Calculated properties

We ran RPBE//rev-vdW-DF2 on the reaction Si2H6* → SiH3SiH2* + H* on Mo(110) precovered with 10.7 F per nm² (1.12 nm² cell) (remark: the layer has a lower arrangement that the search missed; any barrier to entering the layer is left out) and found that its E_TS − E(gas-phase reactant) is 0.39 eV.
We ran rev-vdW-DF2 on the reaction Ru(acac)3* → Ru(CH3C(O)CHC(CH2)O)(acac)2* + H* on Ru(0001) precovered with 0.6 acac per nm² (1.59 nm² cell, acac: acetylacetonate) (remark: this method missed its lab check on clean surfaces' barriers; any barrier to entering the layer is left out) and found that its E_TS − E(gas-phase reactant) is -3.02 eV.